DFT results

rev-vdW-DF2 run on AbbA-BccB-CbbC-AccA-stacked 4-layer GaS, sites lettered from the bottom, anions in capitals (remark: not checked against measurements) finished: separation of the closest atomic planes of layers 1 and 2 (numbered bottom to top) = 3.110 Å, separation of the closest atomic planes of layers 2 and 3 (numbered bottom to top) = 3.133 Å, separation of the closest atomic planes of layers 3 and 4 (numbered bottom to top) = 3.110 Å